{"compound": "La-Au-Cu compound LaAuCu4", "space_group": "F-43m", "method": "WC", "formation energy [eV per atom]": -0.28}
{"compound": "manganese titanium fluoride (MnTiF6)", "space_group": "Fm-3m", "method": "PBEsol", "formation energy [eV per atom]": -3.02}
{"compound": "tin lead oxide (Sn3Pb5O12)", "space_group": "P1", "method": "LDA", "remark": "doubtful: it includes the strain energy of another functional's geometry", "formation energy [eV per atom]": -1.39}
{"compound": "W-Pt compound WPt3", "space_group": "P4/mmm", "method": "optB88-vdW", "remark": "doubtful: it includes the strain energy of another functional's geometry", "formation energy [eV per atom]": -0.21}
{"compound": "La-Ag-Ga-In compound LaAgGaIn", "space_group": "F-43m", "method": "PBEsol", "formation energy [eV per atom]": -0.42}
{"compound": "Zr2CS MAX phase", "method": "rSCAN", "remark": "doubtful: it includes the strain energy of another functional's geometry", "formation energy [eV per atom]": -1.60}
{"compound": "LiMgRhH6", "space_group": "F-43m", "method": "RPA@r2SCAN", "formation energy [eV per atom]": -0.34}
{"compound": "VPO5", "space_group": "P4/nmm", "method": "rVV10", "formation energy [eV per atom]": -2.36, "experiment": "VPO5 (phase not stated): formation enthalpy -1658.5 kJ/mol (298 K)"}
{"compound": "ordered Cd0.5Zn0.5S0.75Te0.25", "space_group": "R3m", "method": "LDA", "formation energy [eV per atom]": -0.62}
{"compound": "CsKAuP", "space_group": "P21/m", "method": "HSE06", "formation energy [eV per atom]": -0.49}
{"compound": "Zr-Cu compound Zr2Cu3", "space_group": "P4/nmm", "method": "r2SCAN+SOC", "formation energy [eV per atom]": -0.13}
{"compound": "SrInZn2Ga", "space_group": "Imm2", "method": "r2SCAN", "formation energy [eV per atom]": -0.39}
{"compound": "MgY2SiO6", "space_group": "R-3", "method": "r2SCAN", "formation energy [eV per atom]": -3.43}
{"compound": "Rb3SbTe3", "space_group": "R3m", "method": "MACE-MPA-0 (machine-learned potential)", "formation energy [eV per atom]": -0.78}
{"compound": "HfZr2Pt3Sn3", "space_group": "Amm2", "method": "r2SCAN+rVV10", "remark": "doubtful: it includes the strain energy of another functional's geometry", "formation energy [eV per atom]": -0.89}
{"compound": "ordered Ba0.5Ca0.5HOAt", "space_group": "Cm", "method": "r2SCAN", "formation energy [eV per atom]": -2.02}
{"compound": "zirconium tin telluride (ZrSn2Te6)", "space_group": "C2/m", "method": "BEEF-vdW", "remark": "doubtful: it relaxed to a cell whose proportions differ from the given one's by over 8%", "formation energy [eV per atom]": -0.32}
{"compound": "strontium hafnium platinum arsenide (SrHfPtAs2)", "space_group": "I-4m2", "method": "r2SCAN+rVV10", "formation energy [eV per atom]": -1.10}
{"compound": "GaAsSSe3", "space_group": "P1", "method": "r2SCAN", "formation energy [eV per atom]": -0.30}
{"compound": "Zn2Si2Bi3Sb", "space_group": "C2", "method": "r2SCAN", "formation energy [eV per atom]": 0.14}
{"compound": "Mn-Ni compound MnNi5", "space_group": "P-6m2", "method": "OFR2", "remark": "doubtful", "formation energy [eV per atom]": 0.05}
{"compound": "Ni9GaGe2", "space_group": "P-3m1", "method": "r2SCAN", "formation energy [eV per atom]": -0.26}
{"compound": "lead indium oxide (Pb2In2O5)", "space_group": "P4/mmm", "method": "AM05", "formation energy [eV per atom]": -1.12}
{"compound": "lead magnesium zinc selenide (PbMg2ZnSe4)", "space_group": "Pm", "method": "SCAN", "remark": "doubtful: it includes the strain energy of another functional's geometry", "formation energy [eV per atom]": -0.95}